First-principles data

1. monoclinic Ca3In2As4 [C2/m, No. 12]: PET-OMat-S (machine-learned potential) cell volume per atom 28.7 A^3/atom
2. trigonal Cd8S5Te3 [P3m1, No. 156]: Stillinger-Weber (force field) lowest zone-centre optic mode frequency (negative when imaginary) 25.86 cm-1
3. hexagonal YScCTe [P6_3mc, No. 186]: mBEEF density of electronic states g(E) within roughly 0.2 eV on either side of the Fermi level 0.147 states/eV per atom
4. orthorhombic MoCo [Pmma, No. 51]: HSE06 E_f 0.48 eV/atom
5. hexagonal Hf2S (dihafnium sulfide) [P6_3/mmc, No. 194], (10-10) in-plane biaxial strain of +1.2%: mBEEF cell volume per atom 19.2 A^3/atom
6. inverse perovskite Ti3InN, (001) plane strained biaxially by +2%, remaining dimensions unchanged: LDA strain energy per atom 12.03 meV per atom, average of the two in-plane principal stresses (tension taken as positive) 6.695 GPa
7. orthorhombic RbSc2Cl7 [Cmmm, No. 65], (001) in-plane biaxial strain of +1.5%: r²SCAN (remark: without LO-TO splitting) maximum zone-center phonon frequency (no LO-TO splitting) 282 cm-1
8. monoclinic SeF4 (selenium tetrafluoride) [P2_1, No. 4]: HSE06+D3(BJ) (remark: doubtful: this method may have relaxed the cell to another structure than the given one) lowest zone-centre optic mode frequency (negative when imaginary) 16.84 cm-1